Relaxed structures from a DFT study of these cases:
- a 2-atom Pt cluster on θ-TaN(0001), with a full layer of NH in the places of the next N
- a single Pt adatom on θ-TaN(0001), with a full layer of NH in the places of the next N
- a 3-atom Pt cluster on θ-TaN(0001), with a full layer of NH in the places of the next N
- a 4-atom Pt cluster on θ-TaN(0001), with a full layer of NH in the places of the next N
- a 5-atom Pt cluster on θ-TaN(0001), with a full layer of NH in the places of the next N
- a 6-atom Pt cluster on θ-TaN(0001), with a full layer of NH in the places of the next N

They can include metastable forms and reference structures, such as a clean host or a free molecule. Learned potentials proposed many of the starting structures, and made any amorphous part.

A slab (H12N48Pt4Ta48), relaxed in PBEsol with the first 36 atoms held:
112
Lattice="10.1499 0 0 -5.0749 8.79 0 0 0 29.4" pbc="T T F"
Ta 0 0 2
Ta 5.075 0 2
Ta 2.537 1.465 2
Ta 7.612 1.465 2
Ta 0 2.93 2
Ta 5.075 2.93 2
Ta -2.538 4.395 2
Ta 2.537 4.395 2
Ta 0 5.86 2
Ta 5.075 5.86 2
Ta -2.538 7.325 2
Ta 2.537 7.325 2
N 3.383 0 3.44
N 8.458 0 3.44
N 0.846 1.465 3.44
N 5.921 1.465 3.44
N -1.692 2.93 3.44
N 3.383 2.93 3.44
N 0.846 4.395 3.44
N 5.921 4.395 3.44
N -1.692 5.86 3.44
N 3.383 5.86 3.44
N -4.229 7.325 3.44
N 0.846 7.325 3.44
Ta 0 0 4.88
Ta 5.075 0 4.88
Ta 2.537 1.465 4.88
Ta 7.612 1.465 4.88
Ta 0 2.93 4.88
Ta 5.075 2.93 4.88
Ta -2.538 4.395 4.88
Ta 2.537 4.395 4.88
Ta 0 5.86 4.88
Ta 5.075 5.86 4.88
Ta -2.538 7.325 4.88
Ta 2.537 7.325 4.88
N 3.383 0.001 6.309
N 8.46 0.003 6.31
N 0.845 1.464 6.312
N 5.921 1.465 6.31
N 3.384 2.929 6.309
N 8.458 2.928 6.311
N 0.846 4.392 6.305
N 5.92 4.394 6.308
N -1.694 5.86 6.308
N 3.385 5.86 6.307
N -4.23 7.327 6.309
N 0.845 7.328 6.306
Ta 2.537 4.395 7.749
Ta -0.001 5.861 7.746
Ta 0.003 0.002 7.763
Ta 5.075 0.001 7.762
Ta 2.539 1.466 7.761
Ta 7.613 1.464 7.762
Ta -0.001 2.93 7.76
Ta 5.075 2.928 7.761
Ta 7.611 4.392 7.757
Ta 5.076 5.861 7.756
Ta -2.536 7.327 7.757
Ta 2.539 7.328 7.753
N 0.843 4.396 9.126
N -1.692 5.862 9.142
N 3.382 5.864 9.143
N 3.394 0.003 9.169
N 0.845 1.477 9.171
N 5.915 1.451 9.175
N -1.687 2.93 9.164
N 3.384 2.932 9.155
N 5.92 4.391 9.157
N -4.229 7.331 9.161
N 0.844 7.327 9.153
N 3.388 8.788 9.161
Ta 7.606 1.449 10.62
Ta 2.547 1.481 10.621
Ta 5.064 2.928 10.624
Ta 2.539 4.412 10.599
Ta 7.609 4.392 10.614
Ta -0.009 5.859 10.579
Ta 5.08 5.861 10.611
Ta -2.528 7.315 10.614
Ta 2.546 7.329 10.598
Ta 5.075 8.787 10.633
Ta -0.007 2.932 10.67
Ta -0.001 8.783 10.65
N 3.377 2.935 11.84
N 8.386 2.925 11.843
N 0.871 4.406 11.777
N 5.918 4.401 11.841
N -1.706 5.846 11.821
N 3.392 5.86 11.828
N 5.917 7.318 11.842
N 3.381 8.785 11.846
N 0.87 1.445 11.873
N 5.927 1.483 11.864
N 0.877 7.269 11.864
N -1.755 8.782 11.851
H 1.13 6.727 12.745
H 0.848 1.409 12.907
H 5.978 1.515 12.893
H 3.301 2.952 12.863
H 8.438 2.96 12.869
H 5.942 4.404 12.862
H 3.362 5.814 12.85
H -1.571 5.871 12.851
H -4.214 7.303 12.863
H -1.935 8.767 12.881
H 3.316 8.758 12.866
Pt 0.569 3.758 13.556
Pt -0.072 8.156 13.706
Pt 0.147 5.966 14.713
H -0.623 8.675 15.077
Pt 0.77 3.954 15.966

A slab (H12N48Pt4Ta48), relaxed in PBEsol with the first 36 atoms held:
112
Lattice="10.1499 0 0 -5.0749 8.79 0 0 0 29.4" pbc="T T F"
Ta 0 0 2
Ta 5.075 0 2
Ta 2.537 1.465 2
Ta 7.612 1.465 2
Ta 0 2.93 2
Ta 5.075 2.93 2
Ta -2.538 4.395 2
Ta 2.537 4.395 2
Ta 0 5.86 2
Ta 5.075 5.86 2
Ta -2.538 7.325 2
Ta 2.537 7.325 2
N 3.383 0 3.44
N 8.458 0 3.44
N 0.846 1.465 3.44
N 5.921 1.465 3.44
N -1.692 2.93 3.44
N 3.383 2.93 3.44
N 0.846 4.395 3.44
N 5.921 4.395 3.44
N -1.692 5.86 3.44
N 3.383 5.86 3.44
N -4.229 7.325 3.44
N 0.846 7.325 3.44
Ta 0 0 4.88
Ta 5.075 0 4.88
Ta 2.537 1.465 4.88
Ta 7.612 1.465 4.88
Ta 0 2.93 4.88
Ta 5.075 2.93 4.88
Ta -2.538 4.395 4.88
Ta 2.537 4.395 4.88
Ta 0 5.86 4.88
Ta 5.075 5.86 4.88
Ta -2.538 7.325 4.88
Ta 2.537 7.325 4.88
N 3.383 0 6.309
N 0.847 1.465 6.307
N 5.92 1.466 6.311
N -1.693 2.931 6.307
N 3.384 2.929 6.308
N 0.844 4.394 6.309
N 5.921 4.396 6.308
N -1.693 5.86 6.308
N 3.384 5.861 6.31
N -4.228 7.324 6.311
N 0.846 7.325 6.311
N 3.383 8.788 6.309
Ta 0 -0.001 7.756
Ta 5.08 0 7.762
Ta 2.538 1.464 7.757
Ta 7.611 1.463 7.756
Ta -0.003 2.927 7.753
Ta 5.075 2.933 7.758
Ta 2.536 4.397 7.755
Ta 7.611 4.395 7.756
Ta 0.001 5.859 7.754
Ta 5.073 5.864 7.761
Ta -2.535 7.326 7.758
Ta 2.537 7.325 7.762
N 0.846 1.458 9.15
N 8.453 2.925 9.15
N 0.846 4.39 9.139
N 3.397 0 9.16
N 5.918 1.465 9.154
N 3.38 2.939 9.153
N 5.915 4.403 9.158
N -1.69 5.859 9.151
N 3.371 5.875 9.155
N -4.226 7.326 9.152
N 0.866 7.333 9.153
N 3.376 8.775 9.157
Ta 0.012 0.002 10.612
Ta 5.094 0.022 10.645
Ta 2.544 1.467 10.612
Ta 7.609 1.466 10.61
Ta -0.012 2.911 10.611
Ta 5.066 2.949 10.615
Ta -2.538 4.397 10.615
Ta 2.509 4.392 10.609
Ta 0.002 5.831 10.601
Ta 5.081 5.882 10.631
Ta -2.523 7.324 10.616
Ta 2.534 7.331 10.693
N 3.35 0.005 11.837
N 8.518 0.083 11.806
N 0.863 1.486 11.835
N 5.917 1.517 11.833
N -1.684 2.947 11.835
N 3.39 2.913 11.829
N 0.815 4.361 11.821
N 5.934 4.385 11.84
N 3.445 5.731 11.813
N -1.706 5.86 11.833
N -4.194 7.324 11.835
N 0.699 7.272 11.806
H 3.369 3.055 12.844
H 0.906 4.479 12.837
H -1.593 5.92 12.85
H 5.92 1.45 12.855
H 0.855 1.465 12.855
H -1.689 2.925 12.857
H 5.864 4.424 12.859
H 5.892 7.287 12.856
H -1.647 8.752 12.857
Pt 3.168 5.965 13.731
Pt 0.927 7.516 13.72
Pt 3.282 8.541 13.698
H 3.165 4.46 14.217
H -0.533 7.097 14.169
H 3.481 8.526 15.468
Pt 2.405 7.282 15.814

A slab (H12N48Pt4Ta48, net moment 1.6 μB), relaxed in r2SCAN+rVV10 with the first 36 atoms held:
112
Lattice="10.1499 0 0 -5.0749 8.79 0 0 0 29.4" pbc="T T F"
Ta 0 0 2
Ta 5.075 0 2
Ta 2.537 1.465 2
Ta 7.612 1.465 2
Ta 0 2.93 2
Ta 5.075 2.93 2
Ta -2.538 4.395 2
Ta 2.537 4.395 2
Ta 0 5.86 2
Ta 5.075 5.86 2
Ta -2.538 7.325 2
Ta 2.537 7.325 2
N 3.383 0 3.44
N 8.458 0 3.44
N 0.846 1.465 3.44
N 5.921 1.465 3.44
N -1.692 2.93 3.44
N 3.383 2.93 3.44
N 0.846 4.395 3.44
N 5.921 4.395 3.44
N -1.692 5.86 3.44
N 3.383 5.86 3.44
N -4.229 7.325 3.44
N 0.846 7.325 3.44
Ta 0 0 4.88
Ta 5.075 0 4.88
Ta 2.537 1.465 4.88
Ta 7.612 1.465 4.88
Ta 0 2.93 4.88
Ta 5.075 2.93 4.88
Ta -2.538 4.395 4.88
Ta 2.537 4.395 4.88
Ta 0 5.86 4.88
Ta 5.075 5.86 4.88
Ta -2.538 7.325 4.88
Ta 2.537 7.325 4.88
N 3.382 0.001 6.314
N 8.459 0.001 6.317
N 0.845 1.464 6.316
N 5.921 1.467 6.315
N 3.384 2.93 6.316
N 8.457 2.93 6.316
N 0.847 4.394 6.314
N 5.92 4.396 6.317
N -1.694 5.859 6.316
N 3.384 5.86 6.317
N 0.847 7.325 6.313
N 5.919 7.325 6.316
Ta 0 0 7.773
Ta 5.075 0.001 7.764
Ta 2.537 1.466 7.768
Ta 7.612 1.465 7.772
Ta -0.001 2.929 7.769
Ta 5.075 2.931 7.772
Ta 2.538 4.395 7.768
Ta 7.612 4.394 7.77
Ta 0 5.859 7.763
Ta 5.074 5.86 7.774
Ta -2.539 7.325 7.766
Ta 2.538 7.326 7.768
N 3.39 0 9.16
N 8.459 0 9.176
N 0.843 1.469 9.176
N 5.916 1.461 9.174
N -1.686 2.932 9.176
N 3.384 2.93 9.173
N 0.841 4.391 9.166
N 5.917 4.397 9.182
N -1.685 5.86 9.159
N 3.389 5.86 9.174
N 0.839 7.329 9.164
N 5.917 7.324 9.178
Ta 5.068 0.001 10.633
Ta 2.551 1.473 10.639
Ta 7.618 1.454 10.644
Ta -0.006 2.93 10.646
Ta 5.062 2.932 10.646
Ta -2.519 4.391 10.642
Ta 2.543 4.385 10.639
Ta -0.018 5.857 10.628
Ta -2.518 7.331 10.636
Ta 2.543 7.338 10.637
Ta 5.058 8.789 10.648
Ta 5.054 5.863 10.656
N 0.853 4.407 11.839
N -1.72 5.861 11.835
N 0.849 7.311 11.834
N -1.709 8.788 11.836
N 0.861 1.455 11.867
N 5.927 1.47 11.865
N 3.378 2.929 11.866
N 8.442 2.928 11.866
N 5.933 4.398 11.872
N 3.358 5.862 11.866
N -4.21 7.324 11.868
N 3.377 8.789 11.87
H 5.888 1.406 12.878
H 0.9 1.462 12.881
H 3.337 2.923 12.879
H -1.699 2.976 12.879
H 5.968 4.394 12.885
H 0.84 4.5 12.894
H -1.668 5.911 12.884
H 3.281 5.853 12.878
H -4.109 7.333 12.879
H 0.809 7.286 12.875
H -1.688 8.736 12.899
H 3.357 8.763 12.882
Pt 0.789 4.796 14.982
Pt -1.403 6.042 14.982
Pt -1.548 8.556 14.96
Pt 0.637 7.31 15.057

A slab (H12N48Pt4Ta48, net moment 3.4 μB), relaxed in RPBE with the first 36 atoms held:
112
Lattice="10.1499 0 0 -5.0749 8.79 0 0 0 29.4" pbc="T T F"
Ta 0 0 2
Ta 5.075 0 2
Ta 2.537 1.465 2
Ta 7.612 1.465 2
Ta 0 2.93 2
Ta 5.075 2.93 2
Ta -2.538 4.395 2
Ta 2.537 4.395 2
Ta 0 5.86 2
Ta 5.075 5.86 2
Ta -2.538 7.325 2
Ta 2.537 7.325 2
N 3.383 0 3.44
N 8.458 0 3.44
N 0.846 1.465 3.44
N 5.921 1.465 3.44
N -1.692 2.93 3.44
N 3.383 2.93 3.44
N 0.846 4.395 3.44
N 5.921 4.395 3.44
N -1.692 5.86 3.44
N 3.383 5.86 3.44
N -4.229 7.325 3.44
N 0.846 7.325 3.44
Ta 0 0 4.88
Ta 5.075 0 4.88
Ta 2.537 1.465 4.88
Ta 7.612 1.465 4.88
Ta 0 2.93 4.88
Ta 5.075 2.93 4.88
Ta -2.538 4.395 4.88
Ta 2.537 4.395 4.88
Ta 0 5.86 4.88
Ta 5.075 5.86 4.88
Ta -2.538 7.325 4.88
Ta 2.537 7.325 4.88
N 3.383 0 6.335
N 8.458 0 6.336
N 0.846 1.464 6.336
N 5.921 1.466 6.336
N -1.692 2.929 6.336
N 3.383 2.93 6.336
N 0.846 4.394 6.335
N 5.92 4.395 6.336
N -1.692 5.86 6.334
N 3.383 5.86 6.336
N 0.846 7.326 6.335
N 5.919 7.325 6.336
Ta 5.075 0.001 7.813
Ta 10.149 0 7.815
Ta 2.537 1.465 7.815
Ta 7.612 1.465 7.816
Ta 0 2.929 7.814
Ta 5.074 2.93 7.816
Ta 2.538 4.395 7.815
Ta 7.611 4.394 7.813
Ta 0 5.86 7.811
Ta 5.073 5.86 7.815
Ta -2.539 7.325 7.812
Ta 2.537 7.325 7.815
N 8.457 0 9.242
N 0.847 1.464 9.24
N 5.92 1.465 9.24
N -1.691 2.931 9.238
N 3.382 2.929 9.241
N 0.845 4.395 9.237
N 5.92 4.396 9.24
N -1.691 5.86 9.233
N 3.38 5.86 9.24
N -4.229 7.324 9.239
N 0.844 7.324 9.234
N -1.691 8.788 9.237
Ta 5.075 0 10.724
Ta 2.539 1.462 10.728
Ta 7.612 1.467 10.731
Ta 0 2.928 10.725
Ta 5.075 2.932 10.73
Ta 2.537 4.394 10.729
Ta 7.611 4.395 10.722
Ta 0 5.858 10.717
Ta 5.072 5.861 10.73
Ta -2.538 7.324 10.72
Ta 2.535 7.326 10.729
Ta 5.073 8.789 10.73
N 8.457 0.001 11.982
N 0.847 1.463 11.979
N 5.92 1.466 11.979
N -1.69 2.933 11.976
N 3.383 2.928 11.981
N 0.843 4.393 11.971
N 5.921 4.398 11.979
N -1.693 5.858 11.959
N 3.38 5.86 11.981
N -4.228 7.324 11.977
N 0.844 7.325 11.966
N -1.691 8.787 11.971
H 5.899 1.435 12.997
H 0.858 1.477 12.997
H 3.366 2.921 12.998
H -1.662 2.976 12.994
H 0.796 4.427 12.996
H 5.954 4.41 12.998
H -1.677 5.868 12.994
H 3.356 5.858 12.999
H -4.167 7.328 12.995
H 0.771 7.283 13.001
H -1.689 8.738 12.996
H 3.375 8.781 13.001
Pt 0.462 7.116 15.399
Pt -1.749 5.836 15.465
Pt 0.44 4.624 15.843
Pt -1.705 8.331 15.883

A slab (H12N48Pt4Ta48, net moment 7 μB), relaxed in r2SCAN+rVV10 with the first 36 atoms held:
112
Lattice="10.1499 0 0 -5.0749 8.79 0 0 0 29.4" pbc="T T F"
Ta 0 0 2
Ta 5.075 0 2
Ta 2.537 1.465 2
Ta 7.612 1.465 2
Ta 0 2.93 2
Ta 5.075 2.93 2
Ta -2.538 4.395 2
Ta 2.537 4.395 2
Ta 0 5.86 2
Ta 5.075 5.86 2
Ta -2.538 7.325 2
Ta 2.537 7.325 2
N 3.383 0 3.44
N 8.458 0 3.44
N 0.846 1.465 3.44
N 5.921 1.465 3.44
N -1.692 2.93 3.44
N 3.383 2.93 3.44
N 0.846 4.395 3.44
N 5.921 4.395 3.44
N -1.692 5.86 3.44
N 3.383 5.86 3.44
N -4.229 7.325 3.44
N 0.846 7.325 3.44
Ta 0 0 4.88
Ta 5.075 0 4.88
Ta 2.537 1.465 4.88
Ta 7.612 1.465 4.88
Ta 0 2.93 4.88
Ta 5.075 2.93 4.88
Ta -2.538 4.395 4.88
Ta 2.537 4.395 4.88
Ta 0 5.86 4.88
Ta 5.075 5.86 4.88
Ta -2.538 7.325 4.88
Ta 2.537 7.325 4.88
N 3.382 0 6.317
N 8.459 0.001 6.315
N 0.846 1.464 6.316
N 5.92 1.465 6.316
N -1.69 2.929 6.314
N 3.383 2.929 6.316
N 0.846 4.395 6.315
N 5.919 4.395 6.314
N -1.691 5.862 6.314
N 3.383 5.86 6.315
N 0.844 7.326 6.314
N 5.92 7.324 6.316
Ta 5.069 0.002 7.769
Ta 2.535 1.464 7.772
Ta 7.612 1.47 7.767
Ta 0.006 2.93 7.769
Ta 5.071 2.931 7.77
Ta -2.537 4.397 7.761
Ta 2.54 4.395 7.771
Ta 0.004 5.863 7.768
Ta 5.073 5.858 7.772
Ta -2.542 7.322 7.772
Ta 2.537 7.328 7.764
Ta 5.074 8.788 7.772
N 8.466 0.007 9.17
N 0.85 1.456 9.181
N 5.907 1.482 9.184
N -1.683 2.938 9.163
N 3.385 2.925 9.189
N 0.864 4.397 9.178
N 5.914 4.397 9.19
N -1.691 5.862 9.174
N 3.39 5.86 9.181
N 0.841 7.329 9.169
N 5.909 7.305 9.192
N -1.708 8.783 9.181
Ta 5.039 -0.001 10.639
Ta 2.529 1.442 10.649
Ta 7.62 1.495 10.636
Ta 0.026 2.936 10.643
Ta -2.503 4.389 10.608
Ta 2.551 4.39 10.643
Ta 0.007 5.861 10.644
Ta -2.549 7.307 10.649
Ta 2.529 7.352 10.618
Ta 5.066 2.908 10.659
Ta 5.065 5.839 10.662
Ta 5.07 8.787 10.651
N 8.429 0.035 11.852
N 5.949 1.414 11.869
N 0.842 1.474 11.89
N -1.67 2.927 11.861
N 0.848 4.41 11.887
N 5.969 4.365 11.897
N -1.691 5.851 11.876
N 0.835 7.346 11.86
N -1.701 8.775 11.893
N 3.397 3.002 12.021
N 3.29 6.004 11.968
N 5.834 7.365 12.032
H 2.625 5.581 12.627
H 2.814 2.472 12.679
H 6.633 4.601 12.652
H -3.602 7.607 12.726
H 0.761 1.418 12.899
H 5.983 1.386 12.883
H 8.443 2.928 12.874
H 0.826 4.363 12.901
H -1.668 5.829 12.891
H 0.891 7.363 12.872
H -1.607 8.782 12.903
H 3.348 8.754 12.864
Pt 4.715 3.753 13.539
Pt 4.66 6.319 13.535
Pt 6.052 5.08 15.269
Pt 3.489 4.97 15.379

A slab (H12N48Pt4Ta48, net moment 1.6 μB), relaxed in RPBE with the first 36 atoms held:
112
Lattice="10.1499 0 0 -5.0749 8.79 0 0 0 29.4" pbc="T T F"
Ta 0 0 2
Ta 5.075 0 2
Ta 2.537 1.465 2
Ta 7.612 1.465 2
Ta 0 2.93 2
Ta 5.075 2.93 2
Ta -2.538 4.395 2
Ta 2.537 4.395 2
Ta 0 5.86 2
Ta 5.075 5.86 2
Ta -2.538 7.325 2
Ta 2.537 7.325 2
N 3.383 0 3.44
N 8.458 0 3.44
N 0.846 1.465 3.44
N 5.921 1.465 3.44
N -1.692 2.93 3.44
N 3.383 2.93 3.44
N 0.846 4.395 3.44
N 5.921 4.395 3.44
N -1.692 5.86 3.44
N 3.383 5.86 3.44
N -4.229 7.325 3.44
N 0.846 7.325 3.44
Ta 0 0 4.88
Ta 5.075 0 4.88
Ta 2.537 1.465 4.88
Ta 7.612 1.465 4.88
Ta 0 2.93 4.88
Ta 5.075 2.93 4.88
Ta -2.538 4.395 4.88
Ta 2.537 4.395 4.88
Ta 0 5.86 4.88
Ta 5.075 5.86 4.88
Ta -2.538 7.325 4.88
Ta 2.537 7.325 4.88
N 3.382 0 6.338
N 8.459 0.001 6.336
N 0.847 1.464 6.337
N 5.92 1.466 6.337
N -1.69 2.929 6.336
N 3.383 2.929 6.338
N 0.846 4.395 6.337
N 5.919 4.395 6.337
N -1.691 5.861 6.336
N 3.383 5.86 6.337
N 0.844 7.326 6.335
N 5.92 7.324 6.338
Ta 5.072 0.003 7.812
Ta 2.536 1.464 7.816
Ta 7.611 1.469 7.811
Ta 0.004 2.93 7.812
Ta 5.072 2.931 7.817
Ta -2.538 4.396 7.806
Ta 2.541 4.396 7.816
Ta 0.004 5.863 7.811
Ta 5.072 5.858 7.819
Ta -2.542 7.323 7.816
Ta 2.537 7.329 7.809
Ta 5.074 8.788 7.816
N 8.463 0.005 9.233
N 0.851 1.455 9.244
N 5.907 1.481 9.25
N -1.682 2.938 9.227
N 0.864 4.397 9.243
N -1.691 5.862 9.24
N 3.39 5.858 9.249
N 0.843 7.332 9.233
N -1.709 8.782 9.246
N 3.384 2.925 9.256
N 5.913 4.399 9.26
N 5.909 7.305 9.257
Ta 5.053 0.003 10.724
Ta 2.532 1.438 10.735
Ta 7.612 1.485 10.723
Ta 0.027 2.931 10.727
Ta -2.506 4.386 10.695
Ta 2.549 4.39 10.732
Ta 0.011 5.862 10.727
Ta -2.548 7.305 10.735
Ta 2.524 7.36 10.711
Ta 5.068 8.787 10.738
Ta 5.065 2.912 10.754
Ta 5.063 5.843 10.758
N 8.439 0.04 11.964
N 5.947 1.418 11.984
N 0.846 1.475 11.999
N -1.668 2.927 11.97
N 0.845 4.406 11.993
N 5.961 4.373 12.007
N -1.69 5.849 11.982
N 0.826 7.336 11.972
N -1.697 8.772 12.004
N 3.401 3.008 12.143
N 3.31 6.014 12.087
N 5.828 7.367 12.15
H 2.667 5.549 12.748
H 2.807 2.451 12.778
H 6.58 4.599 12.804
H -3.591 7.608 12.835
H 0.764 1.421 13.013
H 5.971 1.394 13.003
H -1.688 2.936 12.988
H 0.812 4.363 13.011
H -1.661 5.832 13.001
H 0.865 7.347 12.99
H -1.616 8.776 13.02
H 3.378 8.753 12.98
Pt 4.69 3.709 13.742
Pt 4.666 6.326 13.73
Pt 6.049 5.056 15.523
Pt 3.464 4.966 15.619

A slab (H12N48Pt5Ta48), relaxed in PBEsol with the first 36 atoms held:
113
Lattice="10.1499 0 0 -5.0749 8.79 0 0 0 29.4" pbc="T T F"
Ta 0 0 2
Ta 5.075 0 2
Ta 2.537 1.465 2
Ta 7.612 1.465 2
Ta 0 2.93 2
Ta 5.075 2.93 2
Ta -2.538 4.395 2
Ta 2.537 4.395 2
Ta 0 5.86 2
Ta 5.075 5.86 2
Ta -2.538 7.325 2
Ta 2.537 7.325 2
N 3.383 0 3.44
N 8.458 0 3.44
N 0.846 1.465 3.44
N 5.921 1.465 3.44
N -1.692 2.93 3.44
N 3.383 2.93 3.44
N 0.846 4.395 3.44
N 5.921 4.395 3.44
N -1.692 5.86 3.44
N 3.383 5.86 3.44
N -4.229 7.325 3.44
N 0.846 7.325 3.44
Ta 0 0 4.88
Ta 5.075 0 4.88
Ta 2.537 1.465 4.88
Ta 7.612 1.465 4.88
Ta 0 2.93 4.88
Ta 5.075 2.93 4.88
Ta -2.538 4.395 4.88
Ta 2.537 4.395 4.88
Ta 0 5.86 4.88
Ta 5.075 5.86 4.88
Ta -2.538 7.325 4.88
Ta 2.537 7.325 4.88
N 3.384 -0.001 6.309
N 8.458 0.001 6.311
N 0.846 1.463 6.308
N 5.921 1.465 6.311
N 3.385 2.929 6.308
N 8.456 2.929 6.309
N 0.846 4.395 6.305
N 5.919 4.395 6.31
N -1.694 5.86 6.307
N 3.384 5.862 6.309
N 0.847 7.327 6.308
N 5.919 7.325 6.31
Ta -0.001 0 7.762
Ta 5.076 0.001 7.763
Ta 2.539 1.463 7.759
Ta 7.612 1.466 7.765
Ta -0.001 2.929 7.753
Ta 5.076 2.929 7.763
Ta 2.539 4.395 7.752
Ta 7.609 4.395 7.759
Ta -0.001 5.861 7.751
Ta 5.074 5.861 7.763
Ta -2.539 7.325 7.758
Ta 2.538 7.328 7.761
N 0.845 4.393 9.137
N -1.695 5.859 9.146
N 8.46 0.004 9.164
N 0.85 1.466 9.151
N 5.922 1.465 9.168
N -1.69 2.934 9.153
N 3.383 2.927 9.15
N 5.918 4.396 9.163
N 3.38 5.861 9.154
N 0.846 7.324 9.154
N 5.918 7.325 9.161
N -1.689 8.787 9.16
Ta 0.002 0.005 10.628
Ta 2.543 1.464 10.631
Ta 7.617 1.472 10.636
Ta 0.004 2.925 10.606
Ta 5.07 2.928 10.631
Ta 2.54 4.391 10.596
Ta 7.608 4.398 10.627
Ta -0.006 5.86 10.595
Ta 5.067 5.861 10.633
Ta -2.54 7.32 10.614
Ta 2.536 7.33 10.629
Ta 0.004 8.786 10.631
N 0.845 1.47 11.827
N -1.683 2.943 11.838
N 3.377 2.94 11.83
N 0.851 4.4 11.786
N 5.914 4.401 11.848
N -1.683 5.864 11.815
N 3.366 5.854 11.842
N -4.229 7.325 11.845
N 0.846 7.307 11.838
N -1.689 8.774 11.843
N 8.459 0.004 11.85
N 5.926 1.466 11.852
H 0.857 4.455 12.833
H 5.916 1.464 12.873
H 0.835 1.604 12.896
H -1.52 3.071 12.87
H 3.244 3.083 12.882
H 5.95 4.401 12.87
H 3.242 5.745 12.864
H -1.574 5.93 12.878
H 0.786 7.137 12.866
H -4.197 7.338 12.866
H -1.699 8.719 12.867
H 3.39 8.789 12.871
Pt 1.124 5.471 14.814
Pt 0.869 2.032 14.927
Pt 2.732 3.616 14.886
Pt -0.711 3.904 14.884
Pt -1.212 6.358 14.927

A slab (H12N48Pt5Ta48), relaxed in PBEsol with the first 36 atoms held:
113
Lattice="10.1499 0 0 -5.0749 8.79 0 0 0 29.4" pbc="T T F"
Ta 0 0 2
Ta 5.075 0 2
Ta 2.537 1.465 2
Ta 7.612 1.465 2
Ta 0 2.93 2
Ta 5.075 2.93 2
Ta -2.538 4.395 2
Ta 2.537 4.395 2
Ta 0 5.86 2
Ta 5.075 5.86 2
Ta -2.538 7.325 2
Ta 2.537 7.325 2
N 3.383 0 3.44
N 8.458 0 3.44
N 0.846 1.465 3.44
N 5.921 1.465 3.44
N -1.692 2.93 3.44
N 3.383 2.93 3.44
N 0.846 4.395 3.44
N 5.921 4.395 3.44
N -1.692 5.86 3.44
N 3.383 5.86 3.44
N -4.229 7.325 3.44
N 0.846 7.325 3.44
Ta 0 0 4.88
Ta 5.075 0 4.88
Ta 2.537 1.465 4.88
Ta 7.612 1.465 4.88
Ta 0 2.93 4.88
Ta 5.075 2.93 4.88
Ta -2.538 4.395 4.88
Ta 2.537 4.395 4.88
Ta 0 5.86 4.88
Ta 5.075 5.86 4.88
Ta -2.538 7.325 4.88
Ta 2.537 7.325 4.88
N 3.382 0 6.305
N 8.457 0 6.309
N 0.844 1.466 6.308
N 5.922 1.467 6.308
N -1.692 2.931 6.31
N 3.384 2.932 6.308
N 0.847 4.394 6.31
N 5.922 4.396 6.31
N -1.691 5.858 6.309
N 3.383 5.859 6.31
N 0.847 7.323 6.307
N 5.918 7.324 6.308
Ta 5.075 0 7.751
Ta 10.146 0 7.76
Ta 2.536 1.466 7.753
Ta 7.613 1.467 7.761
Ta -0.001 2.93 7.762
Ta 5.077 2.932 7.76
Ta -2.537 4.396 7.764
Ta 2.538 4.394 7.763
Ta 0.001 5.857 7.76
Ta 5.074 5.859 7.762
Ta -2.539 7.324 7.753
Ta 2.538 7.323 7.759
N 3.381 -0.001 9.137
N 0.846 7.323 9.148
N 8.454 0.001 9.158
N 0.842 1.462 9.151
N 5.921 1.466 9.151
N -1.692 2.932 9.164
N 3.386 2.927 9.154
N 0.848 4.393 9.163
N 5.923 4.398 9.163
N -1.689 5.864 9.154
N 3.384 5.858 9.162
N 5.917 7.329 9.151
Ta 10.143 0.002 10.632
Ta 2.531 1.464 10.6
Ta 7.609 1.469 10.623
Ta 0.001 2.925 10.628
Ta 5.08 2.932 10.626
Ta -2.533 4.404 10.633
Ta 2.543 4.387 10.632
Ta 0.005 5.858 10.626
Ta 5.077 5.864 10.627
Ta -2.545 7.326 10.602
Ta 2.534 7.32 10.616
Ta 0.001 8.789 10.593
N 3.388 0.002 11.789
N 0.855 1.464 11.83
N 5.912 1.454 11.829
N -1.693 2.934 11.848
N 3.389 2.912 11.84
N 0.852 4.393 11.848
N 5.925 4.398 11.848
N -1.685 5.878 11.839
N 3.382 5.86 11.845
N -4.222 7.327 11.829
N 0.841 7.338 11.821
N 3.364 8.788 11.842
H 3.427 0.009 12.834
H 5.839 1.315 12.863
H 1.019 1.423 12.883
H 3.38 2.737 12.864
H 8.456 2.917 12.868
H 0.841 4.411 12.869
H 5.916 4.392 12.869
H 3.38 5.886 12.866
H -1.673 6.068 12.865
H -4.081 7.377 12.887
H 0.812 7.484 12.864
H 3.286 8.773 12.867
Pt 4.098 1.087 14.839
Pt 1.655 1.248 14.928
Pt -1.123 7.469 14.868
Pt -3.564 7.6 14.942
Pt 1.135 8.541 14.914
